DFT results

GGA-PBEsol run on rhombohedral La₂ZnVO₆ (R-3, #148) finished: density of states within about 0.4 eV of the Fermi level = 0.362 states/eV per atom, spin polarisation near the Fermi level = 96.40 %, largest spin moment on one atom = 0.787 μB